(10$\bar{1}$1) Ir$_{3}$Se$_{8}$ surface (R$\bar{3}$), top layer 2 Se, then 2 Ir by r²SCAN -> work function 4.7 eV
(110) cubic TaC surface, top layer half a plane of TaC, then TaC by r²SCAN -> work function 3.8 eV; vs measured: TaC (Fm-3m): work function 3.7 eV (in vacuum, approximate)
YbNi5 (P6/mmm), (10-11) surface, ending in YbNi2 over Ni by r²SCAN -> work function 3.7 eV
(001) CrB-type CaSi surface (Cmcm), top layer CaSi, then CaSi by r²SCAN -> work function 3.2 eV
(10$\bar{1}$1) Sc$_{2}$SeS surface (R3m), top layer Sc, then Se by r²SCAN -> work function 2.6 eV
(101) Ga$_{2}$SbP surface (I$\bar{4}$2d), top layer Ga, then P by r²SCAN -> work function 5.0 eV
(010) BaIr$_{2}$Si$_{9}$ surface (C2/c), top layer half a plane of Si, then Ba by r²SCAN -> work function 4.7 eV
(10$\bar{1}$1) La$_{2}$Au$_{4}$SnBi surface (P$\bar{3}$m1), top layer Au, then Au by r²SCAN -> work function 4.2 eV
(10$\bar{1}$2) DyCuGe surface (P6$_{3}$mc), top layer Cu, then Ge and 2 Dy by r²SCAN -> work function 3.5 eV
(100) Sc$_{8}$Ru$_{2}$Ga surface (Imm2), top layer Sc$_{8}$Ru$_{2}$Ga, then Sc$_{8}$Ru$_{2}$Ga by r²SCAN -> work function 3.5 eV
(100) Ni$_{3}$PtSi$_{4}$ surface (P2$_{1}$/m), top layer 2 Si, then 4 Ni by r²SCAN -> work function 4.9 eV
(010) YNiGe$_{2}$ surface (Cmcm), top layer Ge, then Y by r²SCAN -> work function 4.8 eV